{"compound": "4Hb-TaS₂", "system": "two-dimensional crystal, 3 layers thick", "method": "rVV10", "mean density of states in a window of roughly ±0.2 eV centred on EF [states/eV per atom]": 0.587}
{"compound": "BiInSe3", "space_group": "Pnma", "system": "(100) surface, 14.7 Å film", "method": "SCAN", "remark": "doubtful: it includes the strain energy of another functional's geometry", "surface energy γ [J/m²]": 0.37}